{"formula": "tetragonal Co2ScSi2", "sg": "No. 139", "xc": "a learned potential, quasi-harmonic to first order, on a structure that the potential relaxed and DFT didn't", "αc (300 K, MLIP) [ppm/K]": 6.3}